First-principles data

compound & symmetry & theory & result & lab value \\
\hline
Sc4NiCuSi6 & Fmm2 & r²SCAN & density 3.99 g/cm^3; energy relative to the most stable decomposition products 28 meV per atom; energy of cohesion 5.09 eV atom⁻¹; DOS at the Fermi level 0.34 per eV per atom & - \\
3C-silicon carbide & F-43m & r2SCAN+rVV10 & density 3.23 g/cm^3; energy relative to the most stable decomposition products -324 meV per atom; energy of cohesion 6.59 eV atom⁻¹ & density = 3.22 g/cm³ (β, face-centered cubic, X-ray density), cohesive energy = 6.37 eV per atom (zincblende) \\